First-principles data

At the r2SCAN level, GaCr3S6 (P3m1) shows a ratio of bulk to shear moduli (K/G) of 1.84, a v$_l$ of 5.90 km/s, a v$_t$ of 3.31 km/s, a Debye velocity of 3.68 km/s, a characteristic Debye temperature Θ of 415 K and a minimum lattice thermal conductivity of 1.0 W/(m K). According to r2SCAN + SOC, Cs$_2$ZrI$_5$Br (I4mm) has a spin-splitting energy ΔE (VB) of 0.00 meV, a spin-splitting parameter α of the valence band of 0.10 eV Å and a magnitude of the conduction-band spin splitting of 0.00 meV. At the r2SCAN+rVV10 shifted to the HSE06 gap level, Tl4S3 (P21/c) shows a computed blueshift of the absorption onset from the bandgap of 0.06 eV, a direct absorption onset at α = 10 μm⁻¹ of 1.81 eV, a coefficient of direct absorption for 589 nm light of 23 per μm and a η$_{max}$ of an ideal 0.5 μm thick solar cell (direct transitions only) of 30.7 %. At the r2SCAN level, Ni7PdSi8 (P-1) shows a N(E$_F$) of 0.27 per eV per atom. According to r2SCAN shifted to the HSE06 gap, Y$_2$MgPdO$_6$ (R$\bar{3}$) has a zero-frequency electronic refractive index of 2.21, a high-frequency dielectric constant of 4.90, an index of refraction n for 589 nm light of 2.30, a long-wavelength birefringence of 0.021, a birefringence at 589 nm of 0.015 and a V-number of 19. At the r2SCAN level, CaCuAlSi$_2$ (I$\bar{4}$m2) shows an optical dielectric constant (real part, 633 nm) of 14 and an imaginary dielectric function ε$_2$(633 nm) of 18. At the r2SCAN level, CaRh2Ge (P63/mmc) shows a product of resistivity and electron mean free path along the least favourable axis of 31.8 ×10⁻¹⁶ Ω m². According to r2SCAN+rVV10, CaCO$_3$·6H$_2$O (C2/c) has a m$_e$* at 10° from c of 0.52 m_e, an effective mass of electrons along the crystallographic b axis of 0.56 m_e and an electron effective mass m* along a direction tilted 10° from the reciprocal axis a* of 0.71 m_e.